Simulation summary

HSE06@PBE gives Sb4SeS3Te2 in No. 6 a calculated band gap of 0.55 eV.